Task: estimate the ωB97X-D3(BJ) result for the gas-phase reaction Hf(CH3O)3Cp + SiH3OH → Hf(OSiH3)(CH3O)3 + CpH (second reactant: a molecular model of a lone silanol, in its smallest model; surface modeled: silica).
Answer: H-C distance (new bond in the second product) 1.11 Å and H-C Mayer bond order (new bond in the second product) 0.92

Task: estimate the ωB97X-D3(BJ) result for gaseous TeH(SiMe3)⁺ (doublet, cation of: hydrido(trimethylsilyl)tellurium).
Answer: zero-point energy 3.228 eV